{"formula": "FeCr2Se4", "sg": "C2/m", "xc": "r2SCAN+rVV10", "maximum local spin moment [μB]": 3.463, "measured": "ordered moment = 3.4 μB (monoclinic, for Fe, neutron diffraction)"}
{"formula": "OsTlO₃", "sg": "#148", "case": "(112̄0) face, 10.9 Å film", "xc": "hybrid DFT (HSE06)", "remark": "doubtful: the gap is so narrow that the bands may be crossed or inverted", "calculated E_g [eV]": 0.05}
{"formula": "1T-niobium(IV) sulfide", "case": "carbon atom occupying a sulfur lattice site, 2.78% C", "xc": "optB88-vdW", "remark": "doubtful: the cells may differ in a second way, such as a distortion that only some of them made, so their differences needn't come from the stated change", "DOS within ~0.4 eV of E_F [states/eV per atom]": 0.484}
{"formula": "Hf₃ZrTi₂Ag₆", "sg": "#35", "xc": "DFT (r2SCAN)", "theoretical density [g cm⁻³]": 10.17, "mean distance to the closest neighbouring atom [angstrom]": 2.830, "a-axis lattice constant [angstrom]": 4.786, "b [angstrom]": 14.39, "unit cell dimension c [angstrom]": 6.494, "average bond length from Zr to its 14 closest atoms [angstrom]": 3.114}